* hexagonal La5Pb3P (space group P63/mcm): r²SCAN C_abs/V of a small sphere in water (400–700 nm) 15 μm²/μm³, C_abs/V of a small sphere in water (700–1350 nm) 5.4 μm²/μm³